DFT results

Formula, Space group, Case, Functional, Remark, Result
wurtzite BeO, "P6_3mc, No. 186", carbon at the beryllium position, HSE06, -, "nearest-neighbour C–O distance, charge state -3 1.36 angstrom; displacement of C from the lattice site in charge state -3 1.79 angstrom; nearest-neighbour C–O distance, charge state -4 1.43 angstrom; displacement of C from the lattice site in charge state -4 1.74 angstrom"
corundum (Al2O3), -, interstitial carbon atom, HSE06, -, "nearest-neighbour C–O distance, charge state +4 1.29 angstrom; nearest-neighbour C–O distance, charge state +2 1.46 angstrom; nearest-neighbour C–O distance, charge state 0 1.30 angstrom; nearest-neighbour C–O distance, charge state -1 1.37 angstrom; nearest-neighbour C–O distance, charge state -2 1.51 angstrom"
tetragonal SnO, -, interstitial carbon atom, r2SCAN+rVV10, this charge state isn't settled, "nearest-neighbour C–O distance, charge state +2 1.29 angstrom"
cubic CeO2, -, carbon at the cerium position, HSE06, -, "nearest-neighbour C–O distance, charge state +4 1.26 angstrom; displacement of C from the lattice site in charge state +4 1.41 angstrom; nearest-neighbour C–O distance, charge state 0 1.27 angstrom; displacement of C from the lattice site in charge state 0 1.42 angstrom"
ordered Hf0.5Zr0.5O2, "P-1, No. 2", "carbon at the oxygen position, ordered alloy, 2i site coordinated by 1 Hf, 2 Zr and 1 O, mean distance 2.20 Å", r²SCAN, -, "nearest-neighbour C–O distance, charge state +6 1.28 angstrom; displacement of C from the lattice site in charge state +6 2.43 angstrom; nearest-neighbour C–O distance, charge state +4 1.30 angstrom; displacement of C from the lattice site in charge state +4 1.20 angstrom"
polar orthorhombic HfO2, "Pca2_1, No. 29", carbon at the hafnium position, r²SCAN, -, "nearest-neighbour C–O distance, charge state -2 1.30 angstrom; displacement of C from the lattice site in charge state -2 1.64 angstrom; nearest-neighbour C–O distance, charge state -3 1.37 angstrom; displacement of C from the lattice site in charge state -3 1.57 angstrom"
cubic SrTiO3, -, interstitial carbon atom, DD-RSH-CAM, the perfect host is probably unstable at 0 K; this charge state isn't settled, "nearest-neighbour C–O distance, charge state +4 1.26 angstrom; nearest-neighbour C–O distance, charge state -1 1.32 angstrom; nearest-neighbour C–O distance, charge state -2 1.40 angstrom"
B-Ta2O5, "C2/c, No. 15", carbon at the tantalum position, r²SCAN, this charge state isn't settled, "nearest-neighbour C–O distance, charge state +3 1.28 angstrom; displacement of C from the lattice site in charge state +3 1.39 angstrom; nearest-neighbour C–O distance, charge state +2 1.29 angstrom; displacement of C from the lattice site in charge state +2 1.38 angstrom; nearest-neighbour C–O distance, charge state -1 1.25 angstrom; displacement of C from the lattice site in charge state -1 1.14 angstrom"
bixbyite Dy2O3, -, "carbon at the dysprosium position, 24d Wyckoff site with 6 oxygen neighbors, average site–O distance 2.28 Å", r²SCAN, -, "nearest-neighbour C–O distance, charge state +1 1.28 angstrom; displacement of C from the lattice site in charge state +1 1.21 angstrom; nearest-neighbour C–O distance, charge state -1 1.31 angstrom; displacement of C from the lattice site in charge state -1 1.75 angstrom; nearest-neighbour C–O distance, charge state -2 1.38 angstrom; displacement of C from the lattice site in charge state -2 1.96 angstrom"
cubic Sc2O3, Ia-3, C on O's site, HSE06, this charge state isn't settled, "nearest-neighbour C–O distance, charge state +1 1.43 angstrom; displacement of C from the lattice site in charge state +1 0.78 angstrom; nearest-neighbour C–Sc distance, charge state -1 2.11 angstrom; displacement of C from the lattice site in charge state -1 0.11 angstrom; nearest-neighbour C–Sc distance, charge state -2 2.04 angstrom; displacement of C from the lattice site in charge state -2 0.07 angstrom"
YAG (Y3Al5O12), -, interstitial carbon atom, DD-RSH-CAM, -, "nearest-neighbour C–O distance, charge state +4 1.24 angstrom; nearest-neighbour C–O distance, charge state +2 1.29 angstrom; nearest-neighbour C–O distance, charge state +1 1.33 angstrom; nearest-neighbour C–O distance, charge state 0 1.28 angstrom; nearest-neighbour C–O distance, charge state -1 1.38 angstrom; nearest-neighbour C–O distance, charge state -2 1.50 angstrom"
rhombohedral LiNbO3, "R3c, No. 161", carbon at the oxygen position, HSE06, -, "nearest-neighbour C–O distance, charge state +4 1.28 angstrom; displacement of C from the lattice site in charge state +4 1.65 angstrom; nearest-neighbour C–Nb distance, charge state -2 1.87 angstrom; displacement of C from the lattice site in charge state -2 0.09 angstrom"
rutile GeO2, "P4_2/mnm, No. 136", interstitial carbon atom, HSE06, -, "nearest-neighbour C–O distance, charge state +4 1.28 angstrom; nearest-neighbour C–O distance, charge state +2 1.41 angstrom; nearest-neighbour C–O distance, charge state 0 1.21 angstrom"
MgO, Fm-3m, interstitial C, HSE06, this charge state isn't settled, "nearest-neighbour C–O distance, charge state +4 1.40 angstrom; nearest-neighbour C–O distance, charge state +1 1.20 angstrom; nearest-neighbour C–O distance, charge state 0 1.29 angstrom; nearest-neighbour C–O distance, charge state -1 1.39 angstrom; nearest-neighbour C–O distance, charge state -2 1.51 angstrom"